Computed values

r²SCAN run on rhombohedral RhLa2Se [R-3m] finished: basal-plane ρλ = 20.26 10⁻¹⁶ Ω m², ρλ product along [001] = 15.74 10⁻¹⁶ Ω m²
HSE run on tetragonal CdSb2 [I4122] finished: calculated VBM–CBM gap = 0.37 eV
rVV10 run on triclinic Zr2S4Br3Cl [P1] finished: formation energy per atom = -1.46 eV per atom
HSE run on BeZnSnPbAs4 [I-4] finished: volume = 24.3 Å3/atom
GGA-PBEsol run on cubic La2BaO4 [Fd-3m] finished: hole effective mass (harmonic mean over directions) = 1.298 m0, polycrystalline shear modulus in the Voigt-Reuss-Hill approximation = 28.18 GPa, Hill Young's modulus EH = 76.91 GPa, C11 = 119.2 GPa, C12 = 82.34 GPa, C44 = 37.44 GPa
HSE run on Sn6Si3Ge [R3m], +0.5% uniaxial strain along [11-20] finished: volume = 29.0 Å3/atom
r2SCAN50 run on trigonal Ta4Ba5O15 [P-3m1], uniaxially strained by -0.8% along [1-100] finished: calculated Eg (direct) = 7.966 eV, energy relative to the unstrained structure = 0.656 meV atom⁻¹, uniaxial stress (tension positive) = -1.883 GPa
GW (G0W0 from r2SCAN) run on beta-SeO2, -0.8% (001) biaxial strain finished: calculated Eg (direct) = 5.942 eV
r²SCAN run on Sc2HfAu [P4/mmm] finished: lowest optical-branch frequency at the BZ center (negative for an imaginary mode) = 79.45 cm⁻¹
r²SCAN run on TiGe3C4 [P3m1] finished: calculated VBM–CBM gap = 0.96 eV
HSE run on hexagonal Zn6AgPt [P-6m2] finished: calculated VBM–CBM gap = 0.00 eV
r²SCAN run on Fe2Co3Pd [P4mm] finished: net spin moment = 2.01 μB per atom
GFN1-xTB (tight binding) run on Ga5P4Sb [Imm2] finished: volume = 23.6 Å3/atom
GAM run on InAlGa2P2Bi2 [Amm2] finished: DOS within ~0.4 eV of EF = 0.156 states/eV per atom, energy relative to the composition-weighted average of InGa3P2Bi2 and InAl3P2Bi2 in their Amm2 forms = 3.014 meV atom⁻¹
GGA-PBEsol run on monoclinic Zn2MgC3N6 [C2/m] finished: orientationally averaged electronic relative permittivity εr,∞ = 4.439, directionally averaged long-wavelength refractive index = 2.107
SevenNet-0 (machine-learned potential) run on Mg2ZrCu [P4/mmm] (remark: doubtful: it relaxed to a cell whose proportions differ from the given one's by over 8%; without LO-TO splitting) finished: maximum zone-center phonon frequency (no LO-TO splitting) = 265 cm⁻¹